DFT results

Q: What does r²SCAN+rVV10 give for triclinic Bi2N2Se3 [P-1]?
A: The calculated bandgap is 0.97 eV.

Q: What does r²SCAN give for tetragonal SrRh2Sb2 [I4/mmm]?
A: The net magnetic moment μ is 0.18 Bohr magnetons per atom.

Task: estimate the r²SCAN result for Nb2IrGa3 [P63/mmc].
Answer: shear modulus 91.5 GPa, tensile modulus 237 GPa, Poisson's coefficient ν 0.30, crystallographic density Dx 10.6 g cm⁻³, bulk modulus under hydrostatic loading 193 GPa and universal anisotropic index 0.07

Q: What does r²SCAN give for SrPdSi3 [I4mm]?
A: The volume is 18.6 Å3/atom.

Q: What does r²SCAN+U give for Mn15SnO24 [R-3]?
A: The mean Bader effective charge QB of Mn is 1.81 e, the mean Bader effective charge QB of Sn is 2.57 e and the mean Bader effective charge QB of O is -1.24 e.

Task: estimate the r²SCAN+rVV10 result for tetragonal In11Se16 [P-4m2].
Answer: shear modulus 14.7 GPa, tensile modulus 39.8 GPa, Poisson's coefficient ν 0.36, crystallographic density Dx 5.77 g cm⁻³, bulk modulus under hydrostatic loading 46.9 GPa and universal anisotropic index 2.6

Task: estimate the r²SCAN result for Ca5Au5Zn2 [C2/m].
Answer: calculated bandgap 0.00 eV

Q: What does r²SCAN give for cubic Ta3Cr3C [Fd-3m]?
A: The absorptive part of the interband relative permittivity at 3 eV is 19 and the absorptive part of the interband relative permittivity at 5 eV is 12.

Task: estimate the r²SCAN result for orthorhombic YPtZn4 [Cmcm].
Answer: width of the hyperbolic region 0.00 eV and mean imaginary part of the interband dielectric function from 800 to 2500 nm 58

Task: estimate the r²SCAN result for monoclinic Na2CeAg2S4 [C2/m].
Answer: b-axis hole effective mass 0.57 m_0, hole effective mass at 10° from the c axis 4.9 m_0 and m* of holes at 10° from the normal to (100) 16 m_0

Q: What does r²SCAN give for hexagonal LaCdTl [P63/mmc]?
A: The d(log moment)/d(log volume) is -2.52 and the bulk modulus under hydrostatic loading is 50.8 GPa.

Task: estimate the r²SCAN+rVV10 result for Cs2Y2UTe6 [C2/m].
Answer: b-axis hole effective mass 5.5 m_0, mh at 7° to [100] 9.8 m_0 and valence-band hole effective mass at an angle of 7° to the reciprocal axis c* 33 m_0